First-principles data

Task: estimate the HSE06 ΔSCF on r²SCAN+rVV10 geometries result for an In atom (bonded to 2 O of the surface) of intact adsorbed InCp on amorphous InGaZnO4 with a surface OH density of 6.9 nm⁻² (surface coverage 0.86 nm⁻²) (remark: its lab check passed, but had no case like this; one small patch, and a learned potential made the glass; the surface is metastable, as it has a lower form; partly dissociated, with a bond stretched by over 18%; its calibration, in a metal, may not carry over).
Answer: In 3d5/2 core-electron binding energy (CEBE) from the adsorbate-free substrate's vacuum level on a scale anchored to one measured line 449.60 eV